Simulation summary

Formula & Space group & System & Theory & Remark & Result \\
\hline
the reaction CHCHCCH2O* → CCHCCH2O* + H* on Ru(10-11) & - & - & optB88-vdW//rev-vdW-DF2 & the same calculation in rev-vdW-DF2 missed its lab check & activation barrier from the adsorbed reactant 0.80 eV \\
a-InGaZnO$_{4}$ & - & O atom (bonded to 2 Ga and 1 Zn; 2.82 Å from the defect) at an O vacancy holding one H (charge +1; as H on metal; the missing O was bonded to 2 Ga and 1 Zn; nearest metals Ga at 1.9 Å, Zn at 2.4 Å, Ga at 2.9 Å, Ga at 3.0 Å and In at 3.5 Å) & r2SCAN meta-GGA & such values missed their lab check; a learned potential made the glass & quadrupole coupling C_Q of ¹⁷O 5.79 MHz; field-gradient asymmetry η 0.34 \\
(101) face of alpha-cristobalite SiO$_{2}$ carrying 4.9 hydroxyls per square nanometre as single silanols & - & C atom (in C5H13OSi; bonded to H, O and 2 C) of the adsorbed product of the step O-SiMe2(NMe2)* + iPrOH → O-SiMe2(OiPr)* + HNMe2 (earlier: SiMe2(NMe2)2 binds at O-H and loses NMe2 as HNMe2), coverage 0.61 × 10¹⁴ cm⁻² & HSE06 ΔSCF on r²SCAN+rVV10 geometries & not checked against measurements; the product may have lower forms & core-level C 1s binding-energy shift (relative to C bonded to H, O and 2 C in gaseous iPrOH) 0.37 eV \\
gas-phase dissociation CH2Ph → Ph + CH2 & - & parent molecule: benzyl radical & B2GP-PLYP-D3(BJ)//ωB97X-D3(BJ) & not checked against measurements; spin-contaminated & bond dissociation energy at 0 K 5.13 eV \\
amorphous In-Ga-Zn oxide (In:Ga:Zn = 5:1:3) & - & In atom (bonded to 6 O; 3.96 Å from the defect) at an O vacancy holding one H (charge +1; as H on metal; the missing O was bonded to 3 In and 1 Zn; nearest metals Zn at 1.8 Å, In at 2.2 Å, In at 2.3 Å, In at 2.5 Å and In at 3.6 Å) & r2SCAN meta-GGA & such values missed their lab check, which had only other elements; a learned potential made the glass & quadrupole coupling C_Q of ¹¹⁵In 188 MHz; field-gradient asymmetry η 0.85 \\
gaseous Mg(thd)2⁺ & - & doublet, cation of: bis(2,2,6,6-tetramethyl-3,5-heptanedionato)magnesium & ωB97X-D3(BJ) & - & zero-point energy 15.461 eV \\
La2BiO2 & I4/mmm & r2SCAN structure & HSE06 + Boltzmann transport with a constant mean free path & not checked against measurements & transverse orbital magnetoresistance Δρ/ρ (averaged over three axes, with field times mean free path at 100 T nm) 0.62 %; transverse orbital magnetoresistance Δρ/ρ (averaged over three axes, with field times mean free path at 1000 T nm) 22 %; longitudinal orbital magnetoresistance Δρ/ρ (averaged over three axes, with field times mean free path at 100 T nm) 0.24 %; longitudinal orbital magnetoresistance Δρ/ρ (averaged over three axes, with field times mean free path at 1000 T nm) 5.3 % \\
clean monoclinic HfO$_{2}$($\bar{1}$11) surface & - & reaction Hf* + CF3COOH(g) → Hf(CF3COO)* + H* (on O) at a top Hf atom (originally bonded to 6 O), in-plane supercell area: 1.31 nm2 & ωB97M-V//r²SCAN+rVV10 & not checked against measurements & reaction energy of the ligand's uptake -3.15 eV \\